Calculated properties

* tetragonal Br2CdCl4Cs2Tl in P4/mmm, spin polarization neglected: r2SCAN+rVV10 crystallographic density Dx 4.47 g/cm3, cohesive energy (E_coh) 2.94 eV/atom, density of states at the Fermi energy 0.043 per eV per atom
* rhombohedral B2NZr2 in R-3m: r2SCAN crystallographic density Dx 6.57 g/cm3, formation energy with respect to competing phases 44 meV per atom, cohesive energy (E_coh) 7.08 eV/atom, density of states at the Fermi energy 0.22 per eV per atom
* orthorhombic SbOF (antimony(III) oxide fluoride) in P212121: r2SCAN+rVV10 crystallographic density Dx 5.34 g/cm3, formation energy with respect to competing phases 28 meV per atom, cohesive energy (E_coh) 4.09 eV/atom
* orthorhombic SbOI (antimonyl iodide) in Pnma: r2SCAN+D4 crystallographic density Dx 5.24 g/cm3, formation energy with respect to competing phases 43 meV per atom
* tetragonal ScZnZr2 in P4/mmm: r2SCAN crystallographic density Dx 5.90 g/cm3, cohesive energy (E_coh) 4.31 eV/atom, density of states at the Fermi energy 0.935 per eV per atom
* Pb2SnGeS4 in Cm: r2SCAN crystallographic density Dx 6.02 g/cm3, formation energy with respect to competing phases 30 meV per atom, cohesive energy (E_coh) 3.59 eV/atom
* AlB2-type tantalum diboride: r2SCAN crystallographic density Dx 12.30 g/cm3, formation energy with respect to competing phases 64 meV per atom, cohesive energy (E_coh) 7.46 eV/atom, density of states at the Fermi energy 0.31 per eV per atom [experiment: density 12.6 g/cm³ (298 K), cohesive energy 502.9 kcal/mol (derived from the formation enthalpy)]
* rhombohedral Ba4P3Pd4 in R3: r2SCAN crystallographic density Dx 5.96 g/cm3, formation energy with respect to competing phases 81 meV per atom, cohesive energy (E_coh) 4.10 eV/atom, density of states at the Fermi energy 0.59 per eV per atom
* rhombohedral Ca2CoNbO6 in R-3: r2SCAN+U crystallographic density Dx 4.93 g/cm3, formation energy with respect to competing phases 31 meV per atom
* dilithium tungstate-IV in C2/c: r2SCAN crystallographic density Dx 6.04 g/cm3, formation energy with respect to competing phases 7 meV per atom, cohesive energy (E_coh) 5.63 eV/atom
* NOF in P212121: r2SCAN+D4 crystallographic density Dx 1.93 g/cm3, formation energy with respect to competing phases -22 meV per atom [experiment: NOF (solid): density 1.719 g/cm³]
* monoclinic B2Pt2Rb in C2/m: PBEsol crystallographic density Dx 7.92 g/cm3, density of states at the Fermi energy 0.19 per eV per atom